interstitial H near the interface of SiO2 on Si(110) (0.3 Å into the Si from interface 1, bonded to 1 Si at charge +1, bonded to 1 Si at charge -1) was studied in r2SCAN (remark: one site in one model; shallow levels aren't counted), where its stable defect charge at EF − EV = 0, with EV that of Si equals 1 e and its most stable charge state for a Fermi level at the Si conduction-band edge equals -1 e.